DFT results

diamond cubic Si, Sb_{Si}–Pt_{Si} pair, charge 0, spin 1/2, about Cs symmetry, nucleus: Si with 3 Si at 2.33 to 2.35 Å and 1 Sb at 2.53 Å, 4.07 Å from the atom with the most spin | hybrid DFT (HSE06) (remark: the isotropic part lacks core polarization) | isotropic ²⁹Si hyperfine coupling a: -15.0 MHz | axial ²⁹Si hyperfine coupling b (A∥ = a + 2b): -4.09 MHz